Computed values

Crystal & Space group & System & Functional & Remark & Result \\
\hline
RbCs2Ge2Br7 & C2/m, #12 & point defect Ge_{i}, in equilibrium with the competing phases the host would decompose into & r2SCAN+rVV10 with HSE06 band edges & further charges may be stable & energy of defect formation with the Fermi level at the gap centre 2.26 eV \\
AgOF (11-1) surface & P-1, #2 & terminated by AgOF over AgOF, from the bulk band edges & HSE & - & conduction band minimum below the vacuum level 4.43 eV \\
smithsonite (ZnCO3) & R-3c & S on O's site, in the growth that favours it most & r2SCAN with HSE06 band edges & further charges may be stable & energy of defect formation with the Fermi level at the gap centre 2.16 eV \\
Mo4AlS8 (311) surface & F-43m, #216 & terminated by S over S, Al (out of AlMo) and 2 Mo, from the bulk band edges & r²SCAN & - & IP 5.43 eV \\
half-Heusler NiScSb & - & (Sb_Sc + Sc_Sb) defect complex, charge: 0 & r²SCAN & - & antisite pair formation energy (nearby sites) 6.48 eV \\
HfO2 & Pca2_1, #29 & V_{O}–H_{i} center & HSE & the atom fills the vacancy & total magnetisation (charge state +1) 0 μB \\
CsOH·3H2O (10-1) surface & P2_1/c, #14 & terminated by H over CsH & r2SCAN+rVV10 & - & surface energy γ 0.30 J m⁻² \\
La2GeI2 & R-3m, #166 & point defect Zr_{La}, defect formation energy minimized over growth conditions & r2SCAN+rVV10 with HSE06 band edges & - & E_form at the VBM (q = +1) 0.37 eV; E_form at the VBM (q = 0) 1.06 eV \\